Simulation summary

AuCu [Pm-3m, #221], (110) slab, 10.8 Å thick
functional: r2SCAN meta-GGA
⟨d_NN⟩: 2.640 angstrom
slab thickness between the outermost nuclei: 8.680 angstrom
shortest nearest-neighbor distance: 2.637 angstrom

Y2CS [P63/mmc], (11-20) surface, 7.3 Å film
functional: HSE06 hybrid DFT
⟨d_NN⟩: 2.408 angstrom
slab thickness between the outermost nuclei: 5.826 angstrom
shortest nearest-neighbor distance: 2.268 angstrom

O3RuV [P-1, #2], (010) slab, 12.7 Å thick
functional: r2SCAN meta-GGA
remark: doubtful
⟨d_NN⟩: 1.910 angstrom
slab thickness between the outermost nuclei: 12.30 angstrom
shortest nearest-neighbor distance: 1.707 angstrom

Al4Cr3 [I4/mmm, #139], (100) slab, 4.5 Å thick
functional: GGA-PBEsol
remark: doubtful
⟨d_NN⟩: 2.561 angstrom
slab thickness between the outermost nuclei: 3.406 angstrom
shortest nearest-neighbor distance: 2.396 angstrom

perovskite bismuth indate [Pna21, #33], (010) slab, 5.6 Å thick
functional: HSE06 hybrid DFT
⟨d_NN⟩: 2.106 angstrom
slab thickness between the outermost nuclei: 4.729 angstrom
shortest nearest-neighbor distance: 2.071 angstrom

HfMoN4Ti2 [P-3m1, #164], (11-20) slab, 7.3 Å thick
functional: r2SCAN meta-GGA
⟨d_NN⟩: 2.062 angstrom
slab thickness between the outermost nuclei: 6.506 angstrom
shortest nearest-neighbor distance: 1.995 angstrom

CuMo [P4/mmm, #123], (101) slab, 8.7 Å thick
functional: r2SCAN meta-GGA
⟨d_NN⟩: 2.493 angstrom
slab thickness between the outermost nuclei: 6.516 angstrom
shortest nearest-neighbor distance: 2.428 angstrom

CrGa6La2 [Fm-3m, #225], (110) slab, 9.4 Å thick
functional: r2SCAN meta-GGA
remark: not the ground state
⟨d_NN⟩: 2.717 angstrom
slab thickness between the outermost nuclei: 8.974 angstrom
shortest nearest-neighbor distance: 2.547 angstrom

Be2Re [P63/mmc], (10-10) surface, 11.3 Å film
functional: GGA-PBEsol
⟨d_NN⟩: 2.252 angstrom
slab thickness between the outermost nuclei: 10.18 angstrom
shortest nearest-neighbor distance: 2.055 angstrom

ClCsF6 [R-3, #148], (11-20) slab, 3.9 Å thick
functional: r2SCAN meta-GGA
⟨d_NN⟩: 1.957 angstrom
slab thickness between the outermost nuclei: 2.790 angstrom
shortest nearest-neighbor distance: 1.780 angstrom

AgBiIn [Immm, #71], (001) slab, 11.7 Å thick
functional: r2SCAN meta-GGA
⟨d_NN⟩: 2.952 angstrom
slab thickness between the outermost nuclei: 10.27 angstrom
shortest nearest-neighbor distance: 2.886 angstrom

MgHg2Te3 [Imm2], (010) surface, 13.8 Å film
functional: HSE06 hybrid DFT
⟨d_NN⟩: 2.788 angstrom
slab thickness between the outermost nuclei: 11.88 angstrom
shortest nearest-neighbor distance: 2.769 angstrom

B2CoFe2Pt [Fmm2, #42], (110) slab, 5.5 Å thick
functional: GGA-PBEsol
⟨d_NN⟩: 2.090 angstrom
slab thickness between the outermost nuclei: 4.647 angstrom
shortest nearest-neighbor distance: 2.019 angstrom

Al4NiSc2Si2, (001) surface slab, thickness ≈ 9 Å, indices referred to the ordered cell, Lu substituted for the outermost Sc
functional: GGA-PBEsol
⟨d_NN⟩: 2.559 angstrom
thickness d from the bottommost to the topmost atom: 6.901 angstrom
nearest-neighbor distance between a substituted site and the rest of the film: 2.818 angstrom

ilmenite-type magnesium metagermanate [R-3, #148], (10-11) slab, 16.4 Å thick
functional: HSE06 hybrid DFT
⟨d_NN⟩: 1.866 angstrom
slab thickness between the outermost nuclei: 15.86 angstrom
shortest nearest-neighbor distance: 1.725 angstrom

CdCo2F6 [P-31m, #162], (11-20) slab, 10.3 Å thick
functional: HSE06 hybrid DFT
⟨d_NN⟩: 2.032 angstrom
slab thickness between the outermost nuclei: 9.990 angstrom
shortest nearest-neighbor distance: 1.936 angstrom

Ba5CaMg4 [P4/mmm, #123], (110) slab, 12.2 Å thick
functional: r2SCAN meta-GGA
⟨d_NN⟩: 3.653 angstrom
slab thickness between the outermost nuclei: 9.683 angstrom
shortest nearest-neighbor distance: 3.556 angstrom

AgMo6 [Fmmm, #69], (001) slab, 15.8 Å thick
functional: r2SCAN meta-GGA
⟨d_NN⟩: 2.680 angstrom
slab thickness between the outermost nuclei: 13.47 angstrom
shortest nearest-neighbor distance: 2.656 angstrom

Hf4Zr3Ti [Pmn21], (010) surface, 12.6 Å film
functional: r2SCAN meta-GGA
⟨d_NN⟩: 3.011 angstrom
slab thickness between the outermost nuclei: 10.89 angstrom
shortest nearest-neighbor distance: 2.933 angstrom

Pt2S2Se4Zr [Cm, #8], 2D sheet, 2L
functional: HSE06+D3
⟨d_NN⟩: 2.468 angstrom
thickness d from the bottommost to the topmost atom: 9.156 angstrom
average spacing between adjacent layers: 5.947 angstrom

CdGa2HfO6 [P-3m1], (11-20) surface, 6.8 Å film
functional: HSE06 hybrid DFT
⟨d_NN⟩: 1.921 angstrom
slab thickness between the outermost nuclei: 5.475 angstrom
shortest nearest-neighbor distance: 1.771 angstrom

CuTaZn2 [P4/mmm, #123], (110) slab, 7.9 Å thick
functional: r2SCAN meta-GGA
⟨d_NN⟩: 2.567 angstrom
slab thickness between the outermost nuclei: 5.939 angstrom
shortest nearest-neighbor distance: 2.498 angstrom

Pd3Ta [Pmmn, #59], (100) slab, 9.1 Å thick
functional: r2SCAN meta-GGA
⟨d_NN⟩: 2.654 angstrom
slab thickness between the outermost nuclei: 6.944 angstrom
shortest nearest-neighbor distance: 2.578 angstrom

Al5PdY3 [P-62m, #189], (10-10) slab, 18.1 Å thick
functional: r2SCAN meta-GGA
⟨d_NN⟩: 2.779 angstrom
slab thickness between the outermost nuclei: 16.94 angstrom
shortest nearest-neighbor distance: 2.683 angstrom

Al5CoCu4 [C2/m, #12], (100) slab, 20.0 Å thick
functional: r2SCAN meta-GGA
⟨d_NN⟩: 2.412 angstrom
slab thickness between the outermost nuclei: 19.52 angstrom
shortest nearest-neighbor distance: 2.298 angstrom

LaAuGaAl2, (100) film, about 9 Å thick ({100} on the underlying tetragonal axes), with In for the outermost Al
functional: GGA-PBEsol
⟨d_NN⟩: 2.712 angstrom
thickness d from the bottommost to the topmost atom: 7.556 angstrom
nearest-neighbor distance between a substituted site and the rest of the film: 2.740 angstrom

CaSnSr, (110) surface slab, around 11 angstroms thick, outermost calcium swapped out for magnesium
functional: GGA-PBEsol
⟨d_NN⟩: 3.174 angstrom
thickness d from the bottommost to the topmost atom: 8.374 angstrom
nearest-neighbor distance between a substituted site and the rest of the film: 3.042 angstrom

Ir4ScY3 [P4/mmm, #123], (110) slab, 9.3 Å thick
functional: r2SCAN meta-GGA
⟨d_NN⟩: 2.808 angstrom
slab thickness between the outermost nuclei: 7.459 angstrom
shortest nearest-neighbor distance: 2.657 angstrom

Br5PRb2 [I4mm, #107], (100) slab, 15.4 Å thick
functional: r2SCAN meta-GGA
⟨d_NN⟩: 2.732 angstrom
slab thickness between the outermost nuclei: 15.30 angstrom
shortest nearest-neighbor distance: 2.243 angstrom

La2Sb [I4/mmm, #139], (100) slab, 6.9 Å thick
functional: r2SCAN meta-GGA
⟨d_NN⟩: 3.298 angstrom
slab thickness between the outermost nuclei: 5.897 angstrom
shortest nearest-neighbor distance: 3.260 angstrom

LaNi2PSn [P4/nmm, #129], (100) slab, 4.3 Å thick
functional: r2SCAN meta-GGA
⟨d_NN⟩: 2.488 angstrom
slab thickness between the outermost nuclei: 2.544 angstrom
shortest nearest-neighbor distance: 2.297 angstrom

In2IrZn [P63/mmc, #194], (11-20) slab, 11.1 Å thick
functional: r2SCAN meta-GGA
⟨d_NN⟩: 2.666 angstrom
slab thickness between the outermost nuclei: 9.338 angstrom
shortest nearest-neighbor distance: 2.475 angstrom